DFT (r2SCAN) predicts that V3SnC (Cmcm) has an electrons per atom (filled shells, C 2p) of 3.4 and a band centre from the Fermi level (filled shells, C 2p) of -4.43 eV.